Simulation summary

Q: What does r²SCAN give for CuBe2GaS4 (space group I-4) (element: Ga)?
A: The Vzz(Ga) is 1.73 10²¹ V/m², the gallium quadrupole asymmetry parameter is 0.00, the ⁶⁹Ga quadrupole coupling constant is 7.16 MHz and the ⁶⁹Ga nuclear quadrupole resonance frequency is 3.58 MHz.